formula  case  functional  remark  result
Bi-doped rutile TiO2 with 1 Bi replacing Ti and 1 interstitial H per 16 formula units  lowest in energy of the configurations sampled, zero-stress P1 structure, undistorted rutile axes a ≤ b, monodomain at 0 K with strain held fixed  DFT-LDA  the same calculation in r2SCAN+rVV10 missed its lab check; the rutile cell can't hold a distortion that may lower it; functionals disagree on how polar it is; the cell is polar, so this may be a frozen ferroelectric's response; undoped rutile TiO2 comes out much too soft  large-signal ε_r (E ∥ c, ±1 MV/cm) 239; induced dipole moment per unit volume at 1 MV/cm along +c or −c, whichever is dielectrically stiffer 18.38 μC/cm²; stored energy per unit volume at 1 MV/cm applied along c in the stiffer sense 8.20 J/cm³; field-induced polarization at 1 MV/cm along c (softer field polarity) 23.70 μC/cm²; capacitive energy density at a c-axis field of 1 MV/cm (dielectrically softer polarity) 10.73 J/cm³
Nb(100) with a single Nb adatom  -  RPBE  the same calculation in r2SCAN+rVV10 missed its lab check on metal adatoms  ΔE_ads from the free atom (negative = exothermic) -6.093 eV